According to DD-RSH-CAM, triclinic U$_{3}$H$_{2}$O$_{10}$ (P$\bar{1}$, #2) has a computed widest DOS gap near the Fermi level E$_{F}$ of 5.882 eV and a computed gap between the highest occupied and lowest unoccupied levels of 5.882 eV.

According to r2SCAN meta-GGA, arsenic-site germanium (Ge$_\text{As}$) in orthorhombic In$_{3}$AsSSe$_{2}$ (Pmn2$_{1}$, #31) (1/4 substitution) has a ΔE$_{sub}$ of 1.39 eV.

At the r2SCAN meta-GGA level, a neutral H interstitial in CaRuO4 (I41/amd) (48-atom cell) shows a M$_{tot}$ per cell of 1 Bohr magnetons and a highest spin moment of any atom of 0.892 Bohr magnetons.

According to DFT (PBEsol), a neutral Bi vacancy in Cs2AuBi (Cmcm) (32-atom cell, from the pure elements) (remark: doubtful) has a formation enthalpy of 2.09 eV.

At the HSE12 level, the (010) surface of BaHOCl (Pnma) (9.5 Å film) shows a VBM depth below vacuum of 6.94 eV.

According to DFT-LDA, a neutral Ag vacancy (next to 8 Ag and 4 Al) in Ag3Al (C2/c) (32-atom cell) has a density of electronic states g(E) within roughly 0.4 eV on either side of the Fermi level of 0.303 states/eV per atom.

According to BEEF-vdW, trigonal intermetallic Pt$_{3}$Cu$_{2}$ (P$\bar{3}$m1, #164) (remark: doubtful: it includes the strain energy of another functional's geometry) has a formation energy per atom of -0.09 eV atom⁻¹.

At the r2SCAN meta-GGA level, zinc-site molybdenum (Mo$_\text{Zn}$) (site 3 of 3) in tetragonal Zn$_{3}$P$_{2}$ (1/24 substitution) shows a computed gap between the highest occupied and lowest unoccupied levels of 0.000 eV.

According to r2SCAN-L, tetragonal intermetallic LaAuAl$_{6}$ (P4/mmm, #123) has a density of electronic states g(E) within roughly 0.4 eV on either side of the Fermi level of 0.307 states/eV per atom.

According to r2SCAN meta-GGA, a monoclinic molybdenum gallium oxide MoGaO$_{3}$(110) slab (C2/c, #15) (slab thickness = 13.4 Å) (remark: not the ground state) has an EA of 3.72 eV.

At the rev-vdW-DF2 level, monoclinic Bi$_{4}$Se$_{4}$TeS (C2/m, #12) shows a formation energy per atom of -0.35 eV atom⁻¹.

At the vdW-DF3-opt1 level, Ga substituting for Al (site 3 of 4) in In3Al4AsSb6 (Cm) (1 in 12) shows a computed gap between the highest occupied and lowest unoccupied levels of 0.000 eV.

According to r2SCAN meta-GGA, a neutral B vacancy (site 1 of 3) in CrB2 (P63/mmc) (48-atom cell, B-rich) has a formation enthalpy of 1.37 eV.

According to SCAN, tetragonal LuLaB$_{4}$C$_{4}$ (P4/m, #83) (remark: doubtful: it includes the strain energy of another functional's geometry) has a formation energy per atom of -0.50 eV atom⁻¹.

According to DFT-LDA, a tetragonal magnesium manganese phosphide MgMnP(100) slab (P4/nmm, #129) (slab thickness = 3.7 Å) has a density of electronic states g(E) within roughly 0.2 eV on either side of the Fermi level of 0.753 states/eV per atom, a spin polarisation in the vicinity of the Fermi level of -32.44 % and a highest spin moment of any atom of 3.485 Bohr magnetons.

At the rVV10 level, a neutral germanium monovacancy (V$_\text{Ge}$) (site 2 of 5) in monoclinic Sn$_{3}$Ge$_{5}$Se$_{5}$Te$_{3}$ (Pm, #6) (32-atom supercell, referenced to the pure elements) (remark: doubtful: the cells may differ in a second way, such as a distortion that only some of them made, so their differences needn't come from the stated change) shows a formation enthalpy of 0.82 eV.

According to DFT (PBEsol), a neutral arsenic antisite on the indium site (As$_\text{In}$) in monoclinic strontium indium arsenide Sr$_{2}$InAs$_{2}$ (Cc, #9) (30-atom supercell, referenced to the pure elements) has a formation enthalpy of 0.22 eV.

At the r2SCAN+rVV10 level, trigonal barium iron tin oxide Ba$_{3}$FeSn$_{2}$O$_{9}$ (P$\bar{3}$m1, #164) shows a density of electronic states g(E) within roughly 0.4 eV on either side of the Fermi level of 0.103 states/eV per atom, a spin polarisation in the vicinity of the Fermi level of 90.50 % and a highest spin moment of any atom of 3.461 Bohr magnetons.

According to r2SCAN+SOC, a neutral Si-on-Ge antisite (site 5 of 7) in Ge7Si (P21/m) (64-atom cell, Ge-rich) (remark: doubtful: it includes the strain energy of another functional's geometry) has a formation enthalpy of -0.15 eV.

At the r2SCAN+SOC level, a tetragonal intermetallic Pt$_{2}$Pd$_{3}$Cu(110) slab (P4/mmm, #123) (slab thickness = 5.8 Å) shows a work function Φ of 5.17 eV.

According to HISS, a 2D form of tetragonal PH$_{4}$Br (P4/nmm, #129) (3 layers thick) has an electron effective mass m* of 0.72 m₀.

At the HSE06 hybrid DFT level, tetragonal barium lead palladium oxide Ba$_{2}$PbPdO$_{4}$ (I4/mmm, #139) (remark: doubtful: it includes the strain energy of another functional's geometry) shows an enthalpy of mixing ΔH$_{mix}$ from the I4/mmm end members Ba$_{3}$PdO$_{4}$ and Pb$_{3}$PdO$_{4}$ of -79.71 meV per atom.

According to DFT (PBEsol), a rhombohedral Zn$_{4}$CdS$_{2}$Te$_{3}$(11$\bar{2}$0) slab (R3m, #160) (slab thickness = 4.2 Å) has a VBM depth below vacuum of 5.63 eV.

At the DFT-LDA level, a rhombohedral magnesium hafnium oxide MgHfO$_{3}$(10$\bar{1}$1) slab (R$\bar{3}$, #148) (slab thickness = 13.1 Å) shows a computed E$_{g}$^dir of 3.876 eV.

According to BLYP, a cubic intermetallic MgScRhPd(110) slab (F$\bar{4}$3m, #216) (slab thickness = 4.5 Å) has a density of electronic states g(E) within roughly 0.2 eV on either side of the Fermi level of 0.384 states/eV per atom.

At the r2SCAN+SOC level, a rhombohedral titanium niobium molybdenum carbide Ti$_{2}$NbMoC$_{4}$(11$\bar{2}$0) slab (R$\bar{3}$m, #166) (slab thickness = 4.6 Å) (remark: doubtful: it includes the strain energy of another functional's geometry) shows a surface energy γ of 3.43 J/m^2.

According to r2SCAN+rVV10, monoclinic chromium manganese zinc fluoride Cr$_{2}$MnZnF$_{8}$ (C2/m, #12) (remark: not the ground state) has a magnetic moment per atom of 1.08 μB per atom.

At the DFT (PBEsol) level, a cubic intermetallic TaRuCoGa(110) slab (F$\bar{4}$3m, #216) (slab thickness = 4.3 Å) shows a density of electronic states g(E) within roughly 0.2 eV on either side of the Fermi level of 0.582 states/eV per atom and a highest spin moment of any atom of 0.000 Bohr magnetons.

According to GAM, a neutral arsenic antisite on the phosphorus site (As$_\text{P}$) (site 2 of 2) in monoclinic Ga$_{6}$NP$_{2}$As$_{3}$ (C2, #5) (36-atom supercell, referenced to the pure elements) (remark: doubtful: it includes the strain energy of another functional's geometry) has a formation enthalpy of 0.56 eV.

According to DFT (PBEsol), Hf substituting for Zr in ZrNiGe2 (P4/nmm) (1 in 8) has a density of electronic states g(E) within roughly 0.4 eV on either side of the Fermi level of 0.631 states/eV per atom.

At the DFT (PBEsol) level, Sb substituting for W (next to 4 S and 2 Se) in a sheet of WSSe (25% Sb) (remark: doubtful) shows a work function Φ of 5.18 eV.

According to DD-r2SCANH, a neutral Sb vacancy (8-fold site) in Rb6AlSb3 (P21/m) (40-atom cell) (remark: doubtful) has a computed widest DOS gap near the Fermi level E$_{F}$ of 0.875 eV.